Calculated properties

formula; space group; case; functional; remark; result
Mo; Im-3m; step along [0-11] (that of faces tilted towards (100)) on the (211) surface, unreconstructed, one layer high; RPBE on rescaled PBEsol geometries; "the same calculation in r2SCAN+rVV10 missed its lab check; not converged with the slab's thickness or the k-mesh; depends on the convention for the terraces' area, here their perpendicular projection"; ratio of this step's formation energy per unit length to that of the step along [-111] 1.43
cubic boron monoarsenide; F-43m, #216; Cl at the As position, defect conc. 1E20/cm³, zero charge, 2 unpaired e⁻; HSE06 (partly with r2SCAN force constants) + T-matrix and Boltzmann transport; "the same calculation in r2SCAN missed its lab check; leaves out scattering by the defect's spin or reorientation; from a small supercell, whose images affect the defect strongly"; "relative decrease in lattice thermal conductivity κ_L at room temperature 92 %; 300 K thermal resistivity rise due to defects 6.6 m K/kW"
B1 magnesia; -; Ge at the Mg position, charge state +2, free-carrier scattering neglected, defect concentration 1 × 10²⁰ cm⁻³; r2SCAN + T-matrix and Boltzmann transport; this method missed its lab check on dopants that give free carriers; lattice thermal conductivity at room temperature with defect scattering from the mass difference only 45.3 W m-1 K-1
splitting of cyclo[CH(SiH2)CHCHCHCH]* into cyclopentadienyl* and SiH2* on C54-type TiSi2(111) with Si termination; -; -; harmonic transition-state theory on optB88-vdW//rev-vdW-DF2; "the same calculation in rev-vdW-DF2 missed its lab check on barriers; the surface itself rearranges"; log10(k_rev/s⁻¹) at 300 °C, per site at unit coverages 5.3
α-quartz SiO2(0001) (9.7 geminal silanols per nm²) with adsorbed TiI4; -; undissociated, 0.70 molecules/nm²; r2SCAN+rVV10; -; "shortest Ti-O bond length between adsorbate and surface 2.35 Å; min. d(H···I), H-bond with surface O-H as the donor 2.75 Å; largest change in I-Ti bond length on adsorption 0.064 Å"
low-density a-InGaZnO4 (ρ = 5.53 g/cm³); -; "O atom (bonded to 1 Ga and 2 Zn; 1.55 Å from the defect) at interstitial H (charge +1; as a hydroxyl; nearest metals Zn at 2.3 Å, Ga at 2.5 Å, In at 2.6 Å, Zn at 2.8 Å and In at 2.9 Å)"; DFT (r2SCAN); "not checked against measurements; a learned potential made the glass; without the cell's charged background, about 0.2 eV higher per unit of positive charge; with the core hole its sign may differ"; "O 1s binding energy shift in the initial-state approximation, relative to the O mean in the pristine film 0.35 eV; change in the atom's initial-state O 1s binding energy on introducing the defect 0.48 eV"
layered hexagonal (held flat) Al0.67Sc0.33N with Ca on 2.08% of the cation sites and O on 2.08% of the anion sites; -; stress-free, one quasi-random Al31Sc16CaN47O cell; HSE06 on r2SCAN+rVV10 geometries; not checked against measurements; relative energy (wurtzite phase = 0) 77.7 meV per formula unit
gaseous titanium tetrabromide (TiBr4); -; Ti atom (bonded to 4 Br), free molecule; HSE06 ΔSCF on r2SCAN+rVV10 geometries; "its calibration, in a metal, may not carry over; less sure for a transition metal in a compound"; Ti 2p3/2 core-electron binding energy (CEBE) relative to vacuum after calibration to a single measured line 464.09 eV
unsupported 4-cation-layer (111) slab cleaved from ferroelectric o-Hf0.5Zr0.5O2 (Pca21); -; P ∥ c, alt. Hf/Zr planes, 1×2 cell, 1 O²⁻ per 91 Å² relocated from (−) face to (+) face; PBEsol on r2SCAN+rVV10 geometries; not checked against measurements; "surface energy γ (mean of both faces) 1.29 J/m²; energy above the bulk monoclinic (P21/c) polymorph 511.1 meV per cation; parent-crystal ΔE vs. bulk monoclinic (P21/c) 55.2 meV per cation; ΔE per added surface charge pair vs. the bare slab (ΔE < 0 is favorable) -0.388 eV; vacuum-level shift on going from the negatively to the positively polarised face 0.16 eV"
O vacancy with added N near the amorphous HfO2/amorphous In2O3 interface; -; a-HfO2 side of interface 1, d = 5.4 Å; HISS; "one site in one model; a metastable level in HSE06; the defect moves or rebonds away from this site; includes a wider rearrangement of the stack; an unsure charge correction; the same calculation in HSE06 missed its lab check"; (+4/+3) charge transition level above the VBM of amorphous In2O3 2.48 eV
gaseous TeO2F⁺; -; singlet, rearranged, cation of: fluorodioxotellurium; ωB97X-D3(BJ); -; "harmonic frequency ω_1 (of 6 modes, lowest first) 241 cm⁻¹; harmonic frequency ω_2 (of 6 modes, lowest first) 241 cm⁻¹; harmonic frequency ω_3 (of 6 modes, lowest first) 589 cm⁻¹; harmonic frequency ω_4 (of 6 modes, lowest first) 711 cm⁻¹; harmonic frequency ω_5 (of 6 modes, lowest first) 754 cm⁻¹; harmonic frequency ω_6 (of 6 modes, lowest first) 960 cm⁻¹"
interstitial O2 molecule in amorphous In-Ga-Zn oxide (In:Ga:Zn = 3:1:1); -; void-adjacent site whose q = 0 configuration is triplet O2 with neither O metal-bound; HSE06 (relaxed in HSE06); "a learned potential made the glass; not checked against measurements, and a related check on crystals missed; one site in one model"; "(2-/0) charge transition level below the CBM 0.20 eV; (-/0) charge transition level below the CBM 0.45 eV; (2-/-) charge transition level below the CBM -0.05 eV"
a-In–Ga–Zn–O with cation ratio In:Ga:Zn = 4:1:1; -; hydroxyl's O at an O vacancy holding two H (charge +2); r2SCAN ΔSCF; "a learned potential made the glass; some sites include a lasting rearrangement of the glass"; 1-sigma scatter of the oxygen 1s core-electron binding energy shift (ΔCEBE) across 4 sites 0.25 eV
Si-H cleavage by HF(aq) in SiH3-H; -; plus 3 explicit H2O, etchant conc. 1 M, proceeding associatively; r2SCAN-D4/SMD//B3LYP-D4; "this method missed its lab check; in ωB97M-V/SMD it lies below a neighboring minimum, so is no barrier from that side"; "Gibbs free energy of the first transition state (Si-F bond formation and 2 H transfers) relative to the separated reactants at 25 °C 74.9 kJ mol⁻¹; free energy of the Si–H cleavage/H-transfer transition state TS2 at 25 °C relative to the reactants at infinite separation 62.9 kJ mol⁻¹"
intermediate of the gas-phase silylation Ru(EtCp)2 + SiH4 → Ru(EtCp)(SiH3) + EtCpH; -; "singlet, whose only reacting bonds are the old Ru-C and the new Ru-Si; EtCpH: 1-ethylcyclopentadiene"; ωB97M-V//ωB97X-D3(BJ); not checked against measurements; ΔH_298 with respect to the isolated reactants 111.4 kJ mol⁻¹
cyclo-CH2CH2CH2CH2CH2 adsorbed on Ir(211); -; -; rev-vdW-DF2; -; "ΔZPE of adsorption -0.09 eV; net Bader charge of the adsorbate 0.11 e; work function change upon adsorption at one adsorbate per 1.09 nm² -0.81 eV; harmonic ν_max of the adsorbate 3006 cm⁻¹"